Calculated properties

HSE06 on r²SCAN geometries predicts that Sb on N's site at the extrinsic stacking fault on (0001) in GaN (P63mc) (charge 0) (remark: not checked against measurements) has a ΔE_seg (site adjacent to the fault plane, nearest position, negative = segregation favored) of -0.133 eV and an E_seg at the most stable site near the fault, negative for binding of -0.166 eV. r²SCAN on r²SCAN+rVV10 geometries predicts that a free-standing (011) slab of polar orthorhombic (Pca21) ZrO2 with 4 cation layers (P along [001], double-sided H2O adsorption (3 per face) with 1 H⁺ removed at P+ and re-adsorbed at P−, all per 38 Å² cell) (remark: not checked against measurements; some molecules are loosely bound and turn easily; sensitive to the arrangement of H) has an E_vac(P+ face) − E_vac(P− face) of 0.03 eV.